Computed values

At the r2SCAN meta-GGA level, Hf substituting for Ta in TaCo5 (Cmmm) (1 in 6) shows a unit-cell parameter a of 3.568 Å, a unit-cell edge length b of 11.02 Å, a lattice parameter c of 3.584 Å, an avg. dopant–NN distance (12 neighbors) of 2.628 Å and a relative change in volume per atom of 0.764 %.
According to GGA-PBEsol, a (010) slab of Ba$_{2}$BiSbO$_{6}$ (No. 12) (thickness t = 9.0 Å) has a surface energy per unit area of 0.97 J/m^2.
At the r2SCAN+rVV10 level, ordered Sn$_{0.75}$Ge$_{0.25}$Se (No. 36) (remark: doubtful) shows an average electron effective mass of 0.25 m_e.
At the HSE06 hybrid DFT level, MgS$_{2}$O$_{7}$ (magnesium pyrosulfate) (No. 2) shows a unit-cell parameter a of 4.941 Å, a unit-cell edge length b of 6.937 Å and a lattice parameter c of 8.362 Å.
According to HSE06+D3(BJ), Al2Se5 (C2/m) has a calculated max. energy gap near E$_{F}$ of 2.092 eV and a calculated energy gap between occupied and unoccupied states of 2.092 eV.
At the r2SCAN meta-GGA level, a (010) slab of WInO$_{4}$ (No. 65) (thickness t = 3.5 Å) shows a workfunction of 4.16 eV.
According to HISS, a (100) slab of La$_{2}$Se$_{3}$ (lanthanum(III) selenide) (No. 11) (thickness t = 8.2 Å) has an ionisation energy of 5.94 eV.
At the MACE-MPA-0 (machine-learned potential) level, the point defect Rh$_{Co}$ in Heusler TiCo$_{2}$Al (No. 225) (1 of 16 replaced) shows an energy of substitution of -0.66 eV.
At the GGA-PBEsol level, a (100) slab of ordered W$_{0.8}$Mo$_{0.2}$ (No. 87) (thickness t = 3.5 Å) shows a surface energy per unit area of 3.70 J/m^2.
At the r2SCAN meta-GGA level, a (010) slab of NbVC (No. 12) (thickness t = 4.5 Å) shows a ⟨d$_{NN}$⟩ of 2.027 Å, a z$_{max}$ − z$_{min}$ of the slab's atomic positions of 3.020 Å and a shortest nearest-neighbor distance of 1.985 Å.
According to HSE06 hybrid DFT, the point defect Ag$_{Cd}$ (site 4 of 4) in ordered Cd$_{0.8}$Zn$_{0.2}$S (No. 8) (1 of 12 replaced) has a calculated max. energy gap near E$_{F}$ of 1.901 eV and a calculated energy gap between occupied and unoccupied states of 0.000 eV.
At the HSE06 hybrid DFT level, the (11-20) surface of RbMgRhCl6 (P312) (12.5 Å film) shows an ionisation energy of 7.77 eV.
According to GGA-PBEsol, CaBi$_{2}$O$_{6}$ (No. 162) has an enthalpy of formation of -1.43 eV/atom.
At the GGA-PBEsol level, Ni substituting for Ti (next to 9 Pd and 5 Ti) in Ti3Pd5 (P4/mmm) (1 in 12) shows an energy of substitution of 0.93 eV.
According to GGA-PBEsol, YB$_{2}$C (No. 55) has a B$_{0}$ of 188 GPa.
At the DFT-LDA level, Ti$_{3}$ZnC (No. 166) shows a D(E) averaged from about 0.4 eV below to about 0.4 eV above E$_{F}$ of 0.627 states/eV per atom.